First-principles data

| compound | case | functional | remark | dissociation energy (T = 0 K) [eV] |
|---|---|---|---|---|
| gas-phase dissociation HfPhCl3⁺ → HfPhCl2⁺ (rearranged) + Cl | - | ωB97M-V//ωB97X-D3(BJ) | not checked against measurements | 3.03 |
| gas-phase dissociation SnF4(NCMe)⁺ (rearranged) → SnF3(NCMe)⁺ + F | NCMe: acetonitrile | ωB97M-V//ωB97X-D3(BJ) | not checked against measurements | 1.19 |
| MnH(CO)⁺ → Mn(CO)⁺ + H (gas phase) | - | ωB97M-V//ωB97X-D3(BJ) | not checked against measurements | 2.54 |
| dissociation of MoSCl3⁻ into MoSCl2 and Cl⁻ in the gas phase | - | ωB97M-V//ωB97X-D3(BJ) | not checked against measurements | 2.96 |
| gas-phase dissociation MoO2Cl2(py)⁺ (rearranged) → MoO2Cl2 + pyridine⁺ | py: pyridine | ωB97M-V//ωB97X-D3(BJ) | not checked against measurements | 0.74 |
| gas-phase dissociation Hf(NMe2)(OH)2⁻ → Hf(NMe2)(OH) + OH⁻ | - | ωB97M-V//ωB97X-D3(BJ) | not checked against measurements | 4.04 |
| gas-phase dissociation AlMe3(py)⁺ → AlMe3 + pyridine⁺ | py: pyridine | ωB97M-V//ωB97X-D3(BJ) | not checked against measurements | 2.64 |
| the gas-phase dissociation SiHClBr2⁺ → SiHClBr⁺ + Br | - | ωB97M-V//ωB97X-D3(BJ) | not checked against measurements | 1.15 |
| gas-phase dissociation Ga(allyl)Me2⁺ → Ga(allyl)Me⁺ + CH3 | - | ωB97M-V//ωB97X-D3(BJ) | not checked against measurements | 1.55 |
| the gas-phase dissociation HfCl3(OCH2CF3)⁻ → HfCl2(OCH2CF3) + Cl⁻ | - | ωB97M-V//ωB97X-D3(BJ) | not checked against measurements | 2.65 |
| gas-phase dissociation BH3(NHMe2)⁺ → BH3 + HNMe2⁺ | - | ωB97M-V//ωB97X-D3(BJ) | not checked against measurements | 0.84 |
| gas-phase dissociation Ni(EtCp)H⁺ → NiH⁺ + EtCp | - | ωB97M-V//ωB97X-D3(BJ) | not checked against measurements | 3.67 |
| gas-phase dissociation InMe2(iPr)⁻ → InMe2 + iPr⁻ | - | ωB97M-V//ωB97X-D3(BJ) | not checked against measurements | 2.90 |
| the gas-phase dissociation AsMe2(SMe)⁻ → AsMe(SMe)⁻ + CH3 | - | ωB97M-V//ωB97X-D3(BJ) | not checked against measurements; the ion is at best metastable | 1.22 |
| ZrOF⁺ → ZrF⁺ + O (gas phase) | - | ωB97M-V//ωB97X-D3(BJ) | not checked against measurements | 7.19 |
| dissociation of GaClI2⁻ into GaClI and I⁻ in the gas phase | - | ωB97M-V//ωB97X-D3(BJ) | not checked against measurements | 1.91 |
| gas-phase dissociation Fe(dmbd)(CO)2⁻ → Fe(dmbd)(CO)⁻ + CO | dmbd: 2,3-dimethylbutadiene | ωB97M-V//ωB97X-D3(BJ) | not checked against measurements; a ground state's spin is unsure | 1.77 |
| the gas-phase dissociation GaCl2(OiPr)⁻ → GaCl(OiPr)⁻ + Cl | - | ωB97M-V//ωB97X-D3(BJ) | not checked against measurements | 2.96 |
| dissociation of IrOF2⁻ into IrOF and F⁻ in the gas phase | - | ωB97M-V//ωB97X-D3(BJ) | not checked against measurements | 2.91 |
| gas-phase dissociation PMe2Ph⁺ → PMe2 + Ph⁺ | - | ωB97M-V//ωB97X-D3(BJ) | not checked against measurements | 4.23 |
| gas-phase dissociation Al(CH2tBu)Cl2⁻ → AlCl2⁻ + CH2tBu | - | ωB97M-V//ωB97X-D3(BJ) | not checked against measurements | 1.84 |
| gas-phase dissociation Et2S2⁺ → CH3CH2SSCH2CH2⁺ (rearranged) + H | parent molecule: diethyl disulfide | ωB97M-V//ωB97X-D3(BJ) | not checked against measurements | 2.63 |
| the gas-phase dissociation SiH2(NSi2H6)⁺ → SiH(NSi2H6)⁺ + H | - | ωB97M-V//ωB97X-D3(BJ) | not checked against measurements | 3.86 |
| gas-phase fragmentation [RuF(CO)3]⁺ → [RuF(CO)2]⁺ + CO | - | ωB97M-V//ωB97X-D3(BJ) | not checked against measurements; a ground state's spin is unsure | 1.94 |
| gas-phase dissociation GaH2(NEt2)⁻ → GaH(NEt2) + H⁻ | - | ωB97M-V//ωB97X-D3(BJ) | not checked against measurements; the ion is at best metastable | 2.66 |
| the gas-phase dissociation Ti(NCO)4⁻ → Ti(NCO)3⁻ + NCO | - | ωB97M-V//ωB97X-D3(BJ) | not checked against measurements; far from the other functionals | 4.83 |
| gas-phase dissociation AlHEt2⁺ → AlEt2⁺ + H | - | ωB97M-V//ωB97X-D3(BJ) | not checked against measurements | 1.06 |
| gas-phase dissociation GeCl3(NC4H8)⁺ → GeCl3 + NC4H8⁺ (rearranged) | ligand: pyrrolidino | ωB97M-V//ωB97X-D3(BJ) | not checked against measurements | 0.06 |
| dissociation of CHF2CF2CHF2⁺ into CHF2CF2 and CHF2⁺ in the gas phase | parent molecule: 1,1,2,2,3,3-hexafluoropropane | ωB97M-V//ωB97X-D3(BJ) | not checked against measurements | 1.14 |
| gas-phase dissociation SiF4(thf)⁻ (in loosely held pieces) → SiF3(thf)⁻ (as loosely held pieces) + F | thf: tetrahydrofuran | ωB97M-V//ωB97X-D3(BJ) | not checked against measurements; the ion is at best metastable; a dipole-bound anion wouldn't show in this basis | 4.09 |
| the gas-phase dissociation InMeCl⁺ → InMe + Cl⁺ | - | ωB97M-V//ωB97X-D3(BJ) | not checked against measurements | 8.84 |
| gas-phase dissociation GaCl3(OMe2)⁺ → GaCl2(OMe2) + Cl⁺ | - | ωB97M-V//ωB97X-D3(BJ) | not checked against measurements | 7.23 |